ZrHfO4 (Pc), complex of a Ga-on-Hf substitution and a N-on-O substitution (GaHf–NO), polar orthorhombic phase, Hf and Zr in alternate (001) planes, charge +3, spin 1/2, on the O site with 1 Hf and 2 Zr at a mean 2.11 Å, about C1 symmetry, nucleus: Ga with 4 O at 1.84 to 1.97 Å and 1 N at 1.93 Å, part of the defect, 1.93 Å from the atom with the most spin; PBEsol on HSE06 geometries (remark: the isotropic part lacks core polarization); isotropic hf interaction constant a of ⁶⁹Ga 190 MHz; b(⁶⁹Ga) (axial hf term, A∥ = a + 2b) 14.7 MHz
bare AlN(10-10), etch step *AlCl2 + Cl2(g) → *AlCl2-Cl + Cl (on 1 Al and 1 N), where Cl is shared with Al (Cl2 splitting its Cl-Cl bond; once the site has reacted with 2 Cl2), 0.93 nm² cell; RPBE//r2SCAN+rVV10 (remark: not checked against measurements); initial-state adsorption energy E_ads (negative values indicate binding) -0.61 eV
Al(CH3)ClI adsorbed on Al-terminated D023-ZrAl3(110); detailed balance with unit sticking on optB88-vdW//rev-vdW-DF2 (remark: the same calculation in rev-vdW-DF2 missed its lab check on binding energies; some starts fell apart, so it may be short-lived); log10 k_des (s⁻¹) at 200 °C -3.1; log10 k_des (s⁻¹) at 300 °C 0.5; log10 k_des (s⁻¹) at 400 °C 2.9
H-terminated GaP(001)-(2×2), reaction Mg(C5H5)2(g) + H* → MgC5H5* + C5H6(g) (exchange with a surface group; the molecule's C atom bonds to the surface group's H atom, and the rest of the molecule stays on the surface) at a surface P atom, one H on each dimer, 1.18 nm² cell; transition-state theory on r2SCAN+rVV10 (remark: not checked against measurements; the products lie above the transition state); log10(k/s⁻¹) from the adsorbed state at 400 °C 8.0; log10(k/s⁻¹) from the adsorbed state at 550 °C 8.9; log10(k/s⁻¹) from the adsorbed state at 700 °C 9.6
Ge-H bond cleavage of cluster GeH(SiH3)2-H (SiGe model) by acid hydrolysis, H3O⁺(aq), 3 further explicit waters, etchant at 1 mol/L, direct path with no adduct; ωB97M-V/SMD//B3LYP-D4 (remark: this method missed its lab check); Gibbs free energy of the reactant complex relative to the separated reactants at 25 °C 35.0 kJ/mol; activation free energy ΔG‡ for Ge–H scission with Ge–O bond formation and 2 H transfers at 25 °C (referenced to infinitely separated reactants) 148.3 kJ/mol; Gibbs free energy of the product complex relative to the separated reactants at 25 °C 34.6 kJ/mol
amorphous In2O3, In atom (bonded to 6 O; 3.54 Å from the defect) at an O vacancy (charge 0; the missing O was bonded to 4 In; nearest metals In at 1.8 Å, In at 1.9 Å, In at 2.2 Å, In at 2.9 Å and In at 3.5 Å); HSE06 on r2SCAN geometries (remark: such values missed their lab check, which had only other elements; a learned potential made the glass; it may ionize in a larger cell); ¹¹⁵In NQCC (C_Q) 294 MHz
SnO2 (P42/mnm) with I on 1.04% of the O sites (5.7×10²⁰ cm⁻³), periodic array of neutral dopants, at the undoped r2SCAN lattice, site symmetry m, no spin-orbit coupling; LAK on r2SCAN geometries (remark: not checked against measurements; another form is close in energy, and other methods may prefer it); E_F − E_CBM of the pure host at equal electron concentration with a homogeneous compensating background charge 0.862 eV
MgO (Fm-3m), N on O's site next to interstitial H, charge -1, spin 1/2, about Cs symmetry, nucleus: Mg with 1 H at 1.88 Å and 6 O at 2.08 to 2.19 Å, 1.88 Å from the atom with the most spin, mean of 2 alike; r2SCAN on HSE06 geometries (remark: this charge is never the stable one; the isotropic part lacks core polarization); isotropic hyperfine constant a(²⁵Mg) 2.18 MHz; anisotropic ²⁵Mg hyperfine coupling constant b (A∥ = a + 2b) -0.65 MHz